Computed values

Q: What does optB88-vdW//rev-vdW-DF2 give for the reaction between adsorbed Ir(acac)3 and one O adatom that leaves Ir(CH3C(O)CHC(CH2)O)(acac)2 and OH bound to Ir(100) (acac: acetylacetonate) (remark: this method puts whole depositions too far uphill)?
A: The surface reaction energy ΔE, each adsorbate in its own cell is -1.54 eV.

Q: What does optB88-vdW//rev-vdW-DF2 give for the reaction W(C6H6)2* + O* → W(C6H6)* + cyclo[CH(O)CHCHCHCHCH]* on W(110) (remark: this method puts whole depositions too far uphill; an adsorbate's ring lies on the surface, and has nearly left its metal)?
A: The surface reaction energy ΔE, each adsorbate in its own cell is -2.31 eV.

Task: estimate the r2SCAN+rVV10 result for the reaction GeH4 → GeH3* + H* (dissociative adsorption) on bare Pt(111) facet (1.07 nm² cell) (remark: not checked against measurements; its electronic state is in doubt).
Answer: product energy referenced to the separated reactants, at the energetically preferred site found -1.92 eV

Q: What does optB88-vdW//rev-vdW-DF2 give for SiHCl3(ads) → SiHCl2(ads) + Cl(ads) on Si-terminated PtSi(011), axes b < a < c, at an Pt precoverage of 17.7 nm⁻² (1.58 nm² cell) (remark: not checked against measurements; an adsorbed state may be short-lived; it may split as it lands)?
A: The surface reaction energy ΔE, each adsorbate in its own cell is -0.79 eV.

Q: What does r2SCAN on r2SCAN+rVV10 geometries give for the reaction S-S + H2O → S-OH + H-S of one molecule with one S-S bond in GeS2 in non-crystalline form (lowest found in a search over such bonds) (remark: the same calculation in r2SCAN+rVV10 missed its lab check on reaction energies; a learned potential made the glass)?
A: The net reaction energy E_rxn (reference: molecule in vacuum and empty glass matrix, negative values favorable) is 0.74 eV.

Q: What does rev-vdW-DF2 give for the reaction SiC(CH3)(CHC(CH3)(O))(O)* → acac* + Si* on Rh(100) (acac: acetylacetonate) (remark: not checked against measurements)?
A: The surface reaction energy ΔE, each adsorbate in its own cell is -1.42 eV.

Task: estimate the rev-vdW-DF2 result for SiH3CH3(ad) → SiH2CH3(ad) + H(ad) on Co/Si-terminated CoSi(100) precovered with CH3 at 6.8 × 10¹⁴ cm⁻² (1.17 nm² cell) (remark: not checked against measurements; the layer rearranges into a higher form than its reference, and a lower one may exist).
Answer: surface reaction energy ΔE, each adsorbate in its own cell -0.29 eV

Q: What does RPBE//rev-vdW-DF2 give for the reaction CpH* → (Cp)* + H* on Al/Cu-terminated θ-CuAl2(101) (remark: not checked against measurements)?
A: The surface reaction energy ΔE, each adsorbate in its own cell is -0.43 eV.

Task: estimate the rev-vdW-DF2//r2SCAN+rVV10 result for the reaction N2H4(g) → NH2* + NH2* (dissociative adsorption; NH2 goes to the Al atom and NH2 to the N atom) at two bonded surface atoms (bare Al and bare N) on adsorbate-free AlN(10-10) (1.23 nm² cell) (remark: not checked against measurements; one fragment hasn't reached its own site; other bonds change too).
Answer: reaction energy from separated reactants to product -2.45 eV

Q: What does optB88-vdW//rev-vdW-DF2 give for the reaction AlH(N(CH3)3)* → Al(N(CH3)3)* + H* on Al-terminated D023-ZrAl3(110) (remark: this method puts whole depositions too far uphill)?
A: The surface reaction energy ΔE, each adsorbate in its own cell is 0.08 eV.

Task: estimate the rev-vdW-DF2 result for the reaction TiO(CH3CH(CH3)O)* → Ti(CH3CH(CH3)O)* + O* on N/Ti-terminated TiN(100) (remark: this method puts whole depositions too far uphill).
Answer: surface reaction energy ΔE, each adsorbate in its own cell 2.44 eV

Task: estimate the optB88-vdW//rev-vdW-DF2 result for the reaction Ta(CH3O)5(NH2)* → Ta(CH3O)5* + NH2* on N-terminated ε-TaN(10-11) (remark: this method puts whole depositions too far uphill).
Answer: surface reaction energy ΔE, each adsorbate in its own cell -2.08 eV

Q: What does r2SCAN+rVV10//rev-vdW-DF2 give for the reaction Ti(N(CH3)2)3(Cp)* → Ti(N(CH3)2)3* + (Cp)* on Si-terminated C49-TiSi2(021) (axes a < c < b) (remark: this method puts whole depositions too far uphill)?
A: The surface reaction energy ΔE, each adsorbate in its own cell is -0.73 eV.

Q: What does ωB97M-V//r2SCAN+rVV10 give for the reaction CH3* + H* → CH4(g) (recombinative desorption) at two bonded surface atoms (Ga-CH3 and N-H) on otherwise clean GaN(10-10) containing one In in the nearest equivalent top site not bonded to the site (1.32 nm² cell) (remark: not checked against measurements)?
A: The ΔE_rxn (separated products) is 1.75 eV, the ΔEr to the adsorbed product state, prior to desorption is 1.46 eV and the energy cost of desorbing the gaseous product from the surface is 0.28 eV.

Q: What does rev-vdW-DF2//r2SCAN+rVV10 give for the reaction H* + H* → H2(g) (recombinative desorption) at two top atoms that face each other across a trough (Ga-H and N-H) on otherwise clean GaN(10-10) surface (1.32 nm² cell) (remark: not checked against measurements)?
A: The ΔE_rxn (separated products) is 1.29 eV, the ΔEr to the adsorbed product state, prior to desorption is 1.18 eV and the energy cost of desorbing the gaseous product from the surface is 0.11 eV.

Q: What does RPBE//rev-vdW-DF2 give for the surface reaction AlH(CH3)2Cl(ads) + NiCl(ads) → AlH(CH3)Cl(ads) + Ni(CH3)Cl(ads) on Al-terminated Ni2Al3(10-11) (remark: this method puts whole depositions too far uphill)?
A: The surface reaction energy ΔE, each adsorbate in its own cell is -0.13 eV.